{"compound": "ligand-loss step (cyclo[C(CH2)CHCHCHCH])Ir(COD)(ad) → cyclo[C(CH2)CHCHCHCH](ad) + Ir(COD)(ad) on the (111) facet of Ir", "system": "cod: 1,5-cyclooctadiene", "method": "rev-vdW-DF2", "TS Ir···C distance (bond cleavage) [Å]": 2.54, "TS imaginary mode frequency with a frozen slab (absolute value) [cm^-1]": 237, "Bader charge on the adsorbate in the transition state (net) [e]": 0.06, "ZPE correction to the forward barrier [eV]": -0.07}
{"compound": "reaction Ir(EtCp)* → Ir* + (EtCp)* on Al/Ir-terminated IrAl(110)", "method": "rev-vdW-DF2", "remark": "the barrier may be too low, as DFT didn't follow the whole path; a much lower path may exist; DFT didn't follow the whole path", "TS Ir···C distance (bond cleavage) [Å]": 2.64, "TS imaginary mode frequency with a frozen slab (absolute value) [cm^-1]": 142, "Bader charge on the adsorbate in the transition state (net) [e]": -1.60, "ZPE correction to the forward barrier [eV]": -0.11}